Computed values

When an m-HfO2 (-111) slab in vacuum (P21/c, 5 cation layers) (with 4 adsorbed H2O per face in a 44 Å² surface unit cell) is calculated with r2SCAN+rVV10 (remark: not checked against measurements; some molecules are loosely bound and turn easily; sensitive to the arrangement of H), the ⟨M–O⟩ bond length of 3-coordinated O at the lower-vacuum-level termination is 2.11 angstrom, the mean Bader (AIM) charge per O atom bonded to 3 cations at the face whose vacuum level lies lower is -1.32 e, the ⟨M–O⟩ bond length of 4-coordinated O at the lower-vacuum-level termination is 2.18 angstrom, the mean Bader (AIM) charge per O atom bonded to 4 cations at the face whose vacuum level lies lower is -1.35 e, the average cation–OH bond length for OH coordinated to 1 cation on the lower-vacuum-level face is 2.15 angstrom and the average net Bader charge of OH with 1 cation neighbor at the lower-vacuum-level surface is -0.68 e.